r2SCAN predicts that scandium fluoride [P3̄c1] has a ΔHf of -4.09 eV per atom. Experiment gives ScF3 (Pm-3m) a formation enthalpy of -1629.2 kJ/mol, or -4.2214 eV/atom (298 K).